DFT results

Formula; Symmetry; Functional; Remark; Result
L10 GaTi; -; LAK; not checked against measurements; "areal ballistic conductance for transport normal to the (001) plane 0.611 ×10¹⁵ S/m²; areal ballistic conductance for transport normal to the (100) plane 0.751 ×10¹⁵ S/m²; areal ballistic conductance for transport normal to the (110) plane 0.817 ×10¹⁵ S/m²; areal ballistic conductance for transport normal to the (101) plane 0.736 ×10¹⁵ S/m²; areal ballistic conductance for transport normal to the (111) plane 0.806 ×10¹⁵ S/m²; average Sharvin conductance per unit area over all plane orientations 0.753 ×10¹⁵ S/m²"
orthorhombic PtSi; Pnma; DFT-PBEsol; "not checked against measurements; the lattice has imaginary phonons at 295 K in one or more functionals"; "areal ballistic conductance for transport normal to the (001) plane 0.396 ×10¹⁵ S/m²; areal ballistic conductance for transport normal to the (100) plane 0.438 ×10¹⁵ S/m²; areal ballistic conductance for transport normal to the (010) plane 0.434 ×10¹⁵ S/m²; areal ballistic conductance for transport normal to the (110) plane 0.438 ×10¹⁵ S/m²; areal ballistic conductance for transport normal to the (101) plane 0.442 ×10¹⁵ S/m²; areal ballistic conductance for transport normal to the (011) plane 0.438 ×10¹⁵ S/m²"